InPPd₅ (P4/mmm), r2SCAN-optimized geometry | r2SCAN with spin–orbit coupling + Boltzmann transport with a constant mean free path (remark: the same calculation in r2SCAN missed its lab check; a component's sign depends on the scattering that is assumed) | ordinary low-field Hall coefficient RH for B ∥ a at 295 K (negative for electrons): -2.56 ×10⁻¹⁰ m³/C | 295 K low-field ordinary Hall coefficient (B along c, electrons negative, holes positive): 4.51 ×10⁻¹⁰ m³/C | ordinary ⟨RH⟩ (295 K, B → 0, orientation average): -0.202 ×10⁻¹⁰ m³/C
Si(100)-(2×1), with one H on each dimer atom, etch step F2(g) → F (on a further Si) + F (on the site's own Si), with the surface's Si-Si (the named bond) parted (the first reaction of F2 near the Si-Si back bond of (*O)(*Si)(*SiH)SiH; O inserted in one of its back bonds), 1.18 nm² cell | r2SCAN+rVV10 | zero-point term in the energy of reaction, referenced to the separated reactants: 0.04 eV
Al₃Ni (Pnma), Ni_Al–V_Al defect complex | PBEsol + transition-state theory with r2SCAN vibrations (remark: the same calculation in r2SCAN missed its lab check on diffusion in compounds; its lowest form is Ni vacancy plus 2 × Ni on Al's site; a lower path may exist) | log10 of the defect diffusion coefficient along the a axis in cm²/s at 300 °C: -11.3
aqueous cleavage of the Si-B bond of SiH2(OH)-BH3⁻ (a cluster model of boron-doped silicon) by HF, with 3 extra water molecules treated explicitly, 1 mol L⁻¹ etchant, direct pathway involving no adduct | ωB97M-V/SMD//B3LYP-D4 (remark: this method missed its lab check) | electronic energy ΔE of the prereaction complex referenced to the free reactants: -33.0 kJ/mol | electronic energy of the first transition state relative to the separated reactants (H transfer): 31.7 kJ/mol | electronic energy of the intermediate relative to the separated reactants (with the bond whole): -36.0 kJ/mol | ΔEel(separated reactants → product complex): -140.8 kJ/mol
electron-impact dissociative attachment of GeF₂I₂ gas forming GeFI₂ and F⁻ | PBE0-D3(BJ)//ωB97X-D3(BJ) (remark: not checked against measurements) | thermochemical onset at 0 K: 1.54 eV
amorphous HfO2 with 6.7 OH per nm², reaction O-H* + MoO2Cl2 → O-MoO2Cl* + HCl at a full inhibitor layer of trimethoxy(propyl)silane (bound by Si(nPr)(OMe)3 + H* → SiC5H13O2* + CH4O; 2.5 per nm²), less one molecule per cell,, 1.19 nm² cell | rev-vdW-DF2//r2SCAN+rVV10 (remark: not checked against measurements; one patch of a glass that a learned potential made) | reaction energy from the separated reactants to the adsorbed products: -0.93 eV
AsB (F4̄3m), In replacing B at the coherent twin interface with (111) twin plane, rotation twin boundary, defect charge 0, with respect to the same defect in the bulk | HSE06 on r2SCAN geometries (VASP) (remark: not checked against measurements) | relative defect energy ΔE at a hexagonal (h) site 1.1 Å from the fault mid-plane towards the anion-polar face: -0.143 eV | site energy at 1.7 Å from the fault center toward the cation face (cubic stacking): -0.109 eV
reaction Al(acac)Cl2* → Al(acac)Cl* + Cl* on Al-terminated θ-CuAl2(001), acac: acetylacetonate | rev-vdW-DF2 (remark: this method missed its lab check; an adsorbate has partly split) | transition-state energy relative to the adsorbed reactant: 0.27 eV
amorphous SiO2 with 4.1 OH per nm², reaction [C2H3O2]* + Hf(NEtMe)4 → NEtMe* + [C2H3O2]Hf(NEtMe)3 (Hf(NEtMe)4 = tetrakis(ethylmethylamido)hafnium) at a full inhibitor layer of acetic acid (bound by AcOH + OH* → C2H3O2* + H2O; 3.4 per nm²), 1.45 nm² cell, gas at 10 Pa | transition-state theory on rev-vdW-DF2//r2SCAN+rVV10 (remark: not checked against measurements; an unconfirmed saddle; one patch of a glass that a learned potential made; the slab has a lower form; with estimated vibrations) | log10 k_fwd (k_fwd in s⁻¹, adsorbed reactant) at 250 °C: 5.0
Al₃N₄Y (Cm), copper replacing yttrium, chemically ordered alloy | r2SCAN meta-GGA | Bader charge of the Cu atom in charge state +4: 0.62 e | Bader charge of the Cu atom in charge state 0: 0.95 e | Bader charge of the Cu atom in charge state -1: 0.83 e | Bader charge of the Cu atom in charge state -2: 0.52 e
clean Si(001)-2×1 with one Sb atom at the nearest top-layer site of the same type, not bonded to the site, reaction SiH4(g) → SiH3* + H* (dissociative adsorption) at the two atoms of one dimer (bare Si and bare Si), surface supercell of 2.36 nm² | transition-state theory on HSE06-D3(BJ)//r2SCAN+rVV10 (remark: r2SCAN+rVV10 missed its lab check on barriers) | log k (base 10, s⁻¹) referenced to the adsorbed state, T = 800 °C: 10.9 | log k (base 10, s⁻¹) referenced to the adsorbed state, T = 1000 °C: 11.1
HfSiO₄/Si(001), model's 2 Si atoms bonded to three Si and one H in the Si in a stack | PBEsol on HSE06 geometries (remark: atoms' shifts narrowly missed their lab check; one small model of the interface; the frozen core made Si's shifts 12% too large in test molecules) | average initial-state Si 2p core-level binding energy shift with respect to the mean line position within the silicon: -0.27 eV | lowest initial-state shift ΔEB of the Si 2p level relative to its mean in the interior of the silicon: -0.27 eV | upper end of the range of initial-state Si 2p BE shifts from the mean line inside the Si: -0.27 eV
a-InGaZnO (In:Ga:Zn = 4:2:3), Ga atom (neighbours O at 1.86, 1.87 and 1.88 Å; H at 1.56 Å; nearest metal In at 3.07 Å; 1.56 Å from the defect) at an O vacancy holding two H (charge 0; as two H on metals; the missing O was bonded to 2 In and 2 Ga; nearest metals Ga at 1.7 Å, Ga at 2.2 Å, In at 2.4 Å, In at 2.4 Å and Zn at 3.6 Å) | r2SCAN meta-GGA (remark: not checked against measurements; a learned potential made the glass; with the core hole its sign may differ) | initial-state Ga 1s core-level binding energy shift relative to the Ga average in the defect-free film: 0.30 eV | ΔEB(Ga 1s, initial state) with respect to the same site in the defect-free cell: 0.03 eV
CH3Cl adsorbed on N/Ti-terminated TiN(100) | rev-vdW-DF2 | d_min(Cl–Ti), adsorbate Cl to surface Ti: 2.75 Å | maximum C–H bond distance in the adsorbate: 1.10 Å | d(C–Cl) in the adsorbate: 1.80 Å
a-Al₂O₃ with an OH site density of 7.2 sites/nm², H2 adsorbed on a full inhibitor layer of acetylacetone (enol) (bound by Hacac + OH* → C5H7O2* + H2O; 3.6 per nm²), supercell area of 1.11 nm² | transition-state theory on optB88-vdW//r2SCAN+rVV10 (remark: r2SCAN+rVV10 missed its lab check on layers' densities and losses; one patch of a glass that a learned potential made; the slab has a lower form) | log10 k_des (k_des in s⁻¹) for desorption of the intact molecule at 150 °C: 12.6 | log10 k_des (k_des in s⁻¹) for desorption of the intact molecule at 250 °C: 12.8 | log10 k_des (k_des in s⁻¹) for desorption of the intact molecule at 350 °C: 12.9 | log10 k_des (k_des in s⁻¹) for desorption of the intact molecule at 450 °C: 13.0
the aqueous cleavage of the Si-N bond of SiF3-NH2 (a cluster model of silicon nitride) by F⁻, 3 further explicit waters, etchant at 1 mol/L, associative path | PBE0-D3(BJ)/SMD//B3LYP-D4 (remark: this method missed its lab check; in ωB97M-V/SMD it lies below a neighboring minimum, so is no barrier from that side) | ΔG‡ of TS3 (step with 2 H transfers) with respect to the separated reactants at 25 °C: 10.0 kJ/mol